Compound & Symmetry & Case & Functional & Computed band gap [eV] \\
\hline
Ge$_{3}$O$_{4}$ & - & (010)-oriented film, slab thickness of about 12 Å & optPBE-vdW & 1.92 \\
Au$_{2}$SrSiSe$_{4}$ & I222 & - & GW (G₀W₀@PBEsol) & 1.77 \\
NbRhAu & I4mm & (100) surface, 8.4 Å film & DFT-HSE06 & 0.00 \\
Ga$_{2}$Pd$_{6}$Sc & C2/m & (010)-oriented surface, 9.0 Å slab & DFT-HSE06 & 0.00 \\
Al$_{2}$GeO$_{5}$ & Cmcm & (001)-oriented surface, 14.2 Å slab & DFT-r2SCAN & 4.02 \\
CoNiCu6 & P3m1 & - & DFT-r2SCAN & 0.00 \\
KIO$_{2}$F$_{2}$ & Pca2$_{1}$ & (100)-oriented surface, 8.3 Å slab & DFT-r2SCAN & 4.63 \\
Ir2Rh & P4/mmm & - & SG4 & 0.00 \\